First-principles data

According to band alignment in G0W0 (on r2SCAN's bands), the (10-11) face of BaSr2Br6 (space group P-31m) (remark: about 0.6 eV more on a face of like energy) has an ionisation energy by G0W0 at the most stable face of 9.30 eV and an electron affinity by G0W0 at the most stable face of 2.03 eV.
According to band alignment in G0W0 (on r2SCAN's bands), the (001) face of Ga2AlAsTe3 (space group Cm) (remark: from the mean of two faces 0.5 eV apart) has an ionisation energy by G0W0 at the most stable face of 5.62 eV and an electron affinity by G0W0 at the most stable face of 4.50 eV.